Simulation summary

We ran HSE06 ΔSCF on r²SCAN geometries on an O atom (neighbours Zn at 1.91 Å (which has 3 O), Zn at 2.00 Å (4 O), Zn at 2.01 Å (4 O), In at 2.14 Å (5 O); 3.08 Å from the defect) at an O vacancy (charge +2; the missing O was bonded to 2 In and 2 Zn; nearest metals In at 2.2 Å, Zn at 2.5 Å, Zn at 2.5 Å, In at 2.7 Å and In at 3.2 Å) in a-InZnO (In:Zn = 1:3) (remark: not checked against measurements; a learned potential made the glass; without the cell's charged background, about 0.2 eV higher per unit of positive charge) and found that its O 1s core-level shift (CLS) from the mean O binding energy in the pristine film is 0.53 eV.

When an O atom (neighbours Ga at 1.88 Å (which has 4 O), Zn at 1.96 Å (4 O), In at 2.06 Å (6 O)) in amorphous 2:2:1 indium-gallium-zinc oxide (defect-free, melt-quenched sample 4) is calculated with r²SCAN ΔSCF (remark: not checked against measurements; a learned potential made the glass), the O 1s core-level shift (CLS) from the mean O binding energy in the pristine film is -0.77 eV.

When an O atom (neighbours Zn at 2.02 Å (which has 4 O), Zn at 2.06 Å (4 O), Zn at 2.09 Å (4 O), In at 2.12 Å (5 O); 2.34 Å from the defect) at an O vacancy (charge +2; the missing O was bonded to 3 In and 2 Zn; nearest metals Zn at 2.2 Å, In at 2.4 Å, In at 2.4 Å, Zn at 2.4 Å and In at 2.6 Å) in amorphous In-Zn oxide (In:Zn = 1:2) is calculated with LAK ΔSCF on r²SCAN geometries (remark: not checked against measurements; a learned potential made the glass; without the cell's charged background, about 0.2 eV higher per unit of positive charge), the O 1s core-level shift (CLS) from the mean O binding energy in the pristine film is 0.56 eV.

We ran r²SCAN ΔSCF on an O atom (of a hydroxyl; neighbours Zn at 2.16 Å (which has 6 O), In at 2.19 Å (5 O), Zn at 2.28 Å (5 O); H at 0.974 Å; 0.97 Å from the defect) at interstitial H (charge -1; as a hydroxyl; nearest metals Zn at 2.5 Å, Zn at 2.5 Å, Zn at 2.6 Å, In at 2.7 Å and In at 2.7 Å) in amorphous 2:1:3 indium-gallium-zinc oxide (remark: a learned potential made the glass; metals trap two of the electrons, and in HSE06 such forms are almost never as stable as charge +1; includes a lasting rearrangement of the glass; without the cell's charged background, about 0.2 eV higher per unit of positive charge) and found that its O 1s core-level shift (CLS) from the mean O binding energy in the pristine film is 0.83 eV.

We ran PBEsol ΔSCF on r²SCAN+rVV10 geometries on an O atom (bonded to C and Si, and to Hf of the surface) of intact adsorbed SiMe3(OEt) on hydroxylated (1̄11) face of monoclinic-phase HfO₂ bearing 2.3 terminal and 2.3 bridging OH groups per square nanometer (adsorption density 0.76 nm⁻²) (remark: not checked against measurements) and found that its core-level O 1s binding-energy shift (relative to O bonded to C and Si in gaseous SiMe3(OEt)) is 0.35 eV.

We ran LAK ΔSCF on r²SCAN geometries on an O atom (neighbours Ga at 1.84 Å (which has 4 O), Ga at 1.88 Å (3 O), In at 2.14 Å (5 O); 2.81 Å from the defect) at interstitial H (charge -1; as H on metal; nearest metals Ga at 1.5 Å, Ga at 2.8 Å, Ga at 3.1 Å, Ga at 3.3 Å and In at 3.4 Å) in a-InGaO (In:Ga = 1:5) (remark: not checked against measurements; a learned potential made the glass; usually not the lowest form at this charge; without the cell's charged background, about 0.2 eV higher per unit of positive charge) and found that its O 1s core-level shift (CLS) from the mean O binding energy in the pristine film is -0.08 eV.

When an O atom (bonded to 1 H at 0.99 Å, 1 Ga at 1.96 Å, 1 Zn at 2.24 Å and 1 In at 2.47 Å; bonded to the added H; 4.0 Å into the amorphous InGa3Zn2O8 from the interface) at W on Ga's site with added H (charge +4; 2.8 Å into the amorphous InGa3Zn2O8 from the interface) in a stack of amorphous Al2O3 on amorphous InGa3Zn2O8 is calculated with HSE06 ΔSCF (remark: atoms' shifts narrowly missed their lab check; one small model of the interface; includes a wider rearrangement of the stack; a lower structure may be missing), the O 1s CLS vs. mean BE inside defect-free a-InGa₃Zn₂O₈ is 1.82 eV.

When an O atom (in Cl3HHfInO2; bonded to Hf and In) of the adsorbed product of the step In-O-H* + HfCl4 → In-O-HfCl3* + HCl (earlier: InMe3 binds at O-H and loses Me as CH4, then H2O replaces the grafted group's Me with OH, releasing CH4 (twice)) on α-cristobalite SiO₂ (101) with silanol number αOH = 4.9 nm⁻² (single silanols) (adsorption density 0.61 nm⁻²) is calculated with HSE06 ΔSCF on r²SCAN+rVV10 geometries (remark: not checked against measurements; the product may have lower forms), the O 1s XPS peak shift in binding energy, referenced to O with 2 bonded H neighbours in H₂O vapour is -3.42 eV.

When an O atom (bonded to 2 Si at 1.63 to 1.65 Å with an angle of 136°; 2.8 Å from the defect's centre; 1.9 Å into the amorphous SiO2 from the interface) at a Si dangling bond (backed by three O) with added SH (charge 0; 3.3 Å into the amorphous SiO2 from the interface) in a stack of SiO2 on Si(001) is calculated with HSE06 ΔSCF (remark: atoms' shifts narrowly missed their lab check; one small model of the interface), the O 1s CLS vs. mean BE inside defect-free a-SiO₂ is -0.46 eV.

When an O atom (neighbours Zn at 2.00 Å (which has 4 O), Zn at 2.05 Å (4 O), In at 2.11 Å (6 O), In at 2.15 Å (5 O)) in reduced-density amorphous InGaZnO₄ (ρ = 4.75 g cm⁻³) (defect-free, melt-quenched sample 6) is calculated with LAK ΔSCF on r²SCAN geometries (remark: not checked against measurements; a learned potential made the glass), the O 1s core-level shift (CLS) from the mean O binding energy in the pristine film is -0.30 eV.

When an O atom (bonded to 1 B at 1.42 Å, 1 Ti at 2.06 Å and 1 Hf at 2.12 Å; bonded to the added B; 1.9 Å into the amorphous HfO2 from the electrode's outer plane) at interstitial B (2.4 Å into the amorphous HfO2 from the electrode's outer plane) in a stack of TiN(001)/a-HfO₂/TiN(001) MIM structure with 5.2 added oxygen atoms per nm² is calculated with LAK ΔSCF on r²SCAN geometries (remark: atoms' shifts narrowly missed their lab check; one small model of the interface; the stack has a lower, rebuilt form; includes a wider rearrangement of the stack; the shift's zero is unsure by a few tenths of an eV), the O 1s core-level shift relative to the mean binding energy 3 to 5.5 Å from the metal in defect-free amorphous HfO₂ is 1.76 eV.

When an O atom (bonded to 1 Ga at 1.89 Å, 2 Zn at 2.03 to 2.14 Å and 1 In at 2.10 Å; 2.7 Å into the amorphous InGaZnO4 from the interface) in a stack of all-amorphous SiO₂-on-InGaZnO₄ stack is calculated with HSE06 ΔSCF (remark: atoms' shifts narrowly missed their lab check; one small model of the interface), the core-level shift (CLS) of O 1s from its mean binding energy at interior sites of the amorphous InGaZnO₄ is 0.95 eV.

We ran LAK ΔSCF on r²SCAN geometries on an O atom (of a hydroxyl; neighbours Ga at 2.01 Å (which has 5 O), Ga at 2.11 Å (6 O), In at 2.25 Å (5 O); H at 0.991 Å; 0.99 Å from the defect) at an O vacancy holding two H (charge +2; as one H on metal and a hydroxyl; the missing O was bonded to 3 Ga; nearest metals Ga at 1.8 Å, Ga at 2.4 Å, Ga at 2.8 Å, Ga at 2.9 Å and Ga at 3.1 Å) in amorphous 1:4:1 indium-gallium-zinc oxide (remark: a learned potential made the glass; without the cell's charged background, about 0.2 eV higher per unit of positive charge) and found that its O 1s core-level shift (CLS) from the mean O binding energy in the pristine film is 1.46 eV.

We ran r²SCAN ΔSCF on r²SCAN+rVV10 geometries on an O atom (bonded to C, and to Ru of the surface; one of 3 alike) of intact adsorbed Mo(CO)6 on clean (110) surface of RuAl (adsorption density 1.00 nm⁻²) (remark: not checked against measurements; at best metastable, as a reacted form is lower) and found that its O 1s binding energy plus the adsorbate-free surface's work function, minus the 1s binding energy of O bonded to C in gaseous hexacarbonylmolybdenum is -4.01 eV, its initial-state part of the O 1s shift (relative to O bonded to C in gaseous hexacarbonylmolybdenum, after adding the adsorbate-free surface's work function) is -1.09 eV and its final-state (screening) part of the O 1s shift (relative to O bonded to C in gaseous hexacarbonylmolybdenum, after adding the adsorbate-free surface's work function) is -2.92 eV.

When O on As's site next to a vacancy of Ga in zinc-blende GaAs (space group F-43m) (charge -2, atom: O with 3 Ga at 2.00 Å, part of the defect) is calculated with r²SCAN ΔSCF (remark: such values missed their lab check; one k-point can split like atoms by about 0.3 eV), the O 1s core-level shift with respect to O_As in the +1 charge state is -0.62 eV, the initial-state term of ΔEB(O 1s) (reference: O on the As site, defect charge +1) is -0.75 eV and the final-state component of the O 1s CLS (vs. O_As with q = +1) is 0.13 eV.

We ran r²SCAN ΔSCF on HSE06 geometries on an O atom (bonded to 2 Hf at 1.92 to 1.96 Å with an angle of 112°; 1.6 Å into the amorphous HfO2 from the SiO2/HfO2 interface nearest the channel's lower face) in a stack of HfO2/SiO2 on Si(110) (remark: atoms' shifts narrowly missed their lab check; one small model of the interface; includes this model's interface dipole) and found that its O 1s CLS (ref. mean BE inside a-SiO₂ on the upper channel surface) is -2.16 eV.

When an O atom (bonded to 2 Hf at 1.97 to 2.64 Å and 1 Zr at 2.03 Å; 2.7 Å from the defect's centre; 3.1 Å into the orthorhombic Hf0.5Zr0.5O2 from the interface) at an O vacancy (charge 0; 5.7 Å into the orthorhombic Hf0.5Zr0.5O2 from the interface) in a stack of Hf₀.₅Zr₀.₅O₂ (orthorhombic, (100) orientation) on SiO₂ (amorphous) is calculated with HSE06 ΔSCF (remark: atoms' shifts narrowly missed their lab check; one small model of the interface; the alloy is an ordered stand-in), the O 1s chemical shift relative to the same atom in the absence of the defect is -0.07 eV.

When an O atom (in C2H3O2; bonded to C, and to Mg of the surface; accepting an H bond from O; one of 2 alike) of reacted acetic acid (split into C2H3O2 (on Mg) and H (on O)) on clean (100) surface of MgO (adsorption density 0.71 nm⁻²) is calculated with HSE06 ΔSCF on r²SCAN+rVV10 geometries (remark: not checked against measurements; other products may be lower), the O 1s core-level shift with respect to C-bound O in gaseous AcOH is -2.23 eV.

When an O atom (neighbours Ga at 1.83 Å (which has 4 O), Zn at 1.87 Å (4 O), Zn at 1.93 Å (4 O)) in amorphous 1:1:2 indium-gallium-zinc oxide (defect-free, melt-quenched sample 4) is calculated with HSE06 ΔSCF on r²SCAN geometries (remark: not checked against measurements; a learned potential made the glass), the O 1s core-level shift (CLS) from the mean O binding energy in the pristine film is 0.02 eV.

We ran r²SCAN ΔSCF on a Pb substitutional on Zr (PbZr) in monoclinic ZrO₂ (space group P2₁/c, monoclinic) (charge 0, atom: O with 1 Pb at 2.17 Å and 3 Zr at 2.18 to 2.27 Å, 2.2 Å from the defect) (remark: such values missed their lab check) and found that its O 1s binding energy shift with respect to the corresponding site in the pristine bulk is 0.04 eV, its O 1s XPS chemical shift vs. the mean of all oxygen sites in the defect-free crystal is 0.26 eV, its initial-state O 1s binding-energy shift with respect to the corresponding site in the pristine crystal is 0.31 eV and its final-state relaxation contribution to the O 1s BE shift from the perfect-lattice value at the same site is -0.27 eV.

We ran r²SCAN ΔSCF on HSE06 geometries on an O atom (bonded to 1 H at 0.97 Å and 2 Al at 1.86 Å; bonded to the added H; 3.1 Å into the amorphous Al2O3 from the interface) at interstitial H (charge +1; 4.0 Å into the amorphous Al2O3 from the interface) in a stack of all-amorphous Al₂O₃-on-SiO₂ stack (remark: atoms' shifts narrowly missed their lab check; one small model of the interface) and found that its O 1s chemical shift relative to the same atom in the absence of the defect is 3.75 eV.

When an O atom (bonded to 3 Al at 1.77 to 2.07 Å; 1.7 Å from the defect's centre; 3.1 Å into the amorphous Al2O3 from the electrode's outer plane) at an O vacancy (3.9 Å into the amorphous Al2O3 from the electrode's outer plane) in a stack of amorphous Al2O3 between Mo(110) electrodes with 6.2 more O per nm² is calculated with PBEsol ΔSCF on r²SCAN geometries (remark: atoms' shifts narrowly missed their lab check; one small model of the interface; the stack has a lower, rebuilt form; includes a wider rearrangement of the stack), the O 1s chemical shift relative to the same atom in the absence of the defect is 1.16 eV, the initial-state contribution to the O 1s core-level shift relative to the same atom without the defect is 0.78 eV and the contribution of final-state screening to the oxygen 1s XPS shift compared with the same atom without the defect is 0.38 eV.

When an O atom (neighbours Ga at 1.84 Å (which has 5 O), Ga at 1.85 Å (3 O), Ga at 1.90 Å (5 O); 2.99 Å from the defect) at interstitial H (charge -1; as H on metal; nearest metals Ga at 1.5 Å, Ga at 2.7 Å, Ga at 2.9 Å, Ga at 3.1 Å and Ga at 3.4 Å) in Ga₂O₃ in the amorphous phase is calculated with LAK ΔSCF on r²SCAN geometries (remark: not checked against measurements; a learned potential made the glass; usually not the lowest form at this charge; without the cell's charged background, about 0.2 eV higher per unit of positive charge), the O 1s core-level shift (CLS) from the mean O binding energy in the pristine film is -0.02 eV.

We ran r²SCAN ΔSCF on HSE06 geometries on an O atom (bonded to 1 P at 1.63 Å and 1 Si at 1.64 Å with an angle of 151°; bonded to the added P; at the Si0.75Ge0.25/SiO2 interface at the channel's lower face) at a Si dangling bond (backed by two Ge and one O) with P in place of the Si (charge 0; 0.3 Å into the Si0.75Ge0.25 from the Si0.75Ge0.25/SiO2 interface at the channel's lower face) in a stack of HfO2/SiO2 on Si0.75Ge0.25(001) strained to Si (remark: atoms' shifts narrowly missed their lab check; one small model of the interface; the alloy is an ordered stand-in) and found that its EB(O 1s) − mean EB(O 1s, interior of defect-free a-SiO₂ on the upper channel face) is -1.01 eV.